DFT results

According to PBE0, orthorhombic ScGeNO$_{2}$ (No. 24) (using the ScHfNO$_{2}$ cell parameters) has a calculated E$_{g}$ (direct) of 2.611 eV. According to r2SCAN, cooperite (PtS) (-1.5% biaxial strain parallel to (001)) has a lattice strain perpendicular to the (001) planes of 1.216 %. According to BLYP, orthorhombic Ba$_{2}$SrY$_{3}$Ag$_{3}$Al$_{3}$ (No. 44) has a DOS within ~0.4 eV of E$_{F}$ of 0.747 states/eV per atom. At the DD-RSH-CAM level, monoclinic C$_{4}$H$_{4}$N$_{8}$ (No. 14) (under 1 GPa pressure) shows a calculated E$_{g}$ of 4.94 eV. According to HSE06, trigonal PbSnZnSe$_{3}$ (No. 156) has a formation enthalpy of -0.48 eV per atom. According to SevenNet-l3i5 (machine-learned potential), cubic HfFeHg$_{4}$ (No. 216) (remark: without LO-TO splitting) has a maximum zone-center phonon frequency (no LO-TO splitting) of 185 cm-1. According to PET-OMAD-S+D3(BJ) (machine-learned potential), CdZnSSe (P63mc) (-1% biaxial strain in the (10-10) plane) has an average volume per atom of 22.6 A^3/atom. At the HSE06 level, tetragonal ScRhGeAl$_{4}$ (No. 123) shows a formation enthalpy of -0.68 eV per atom.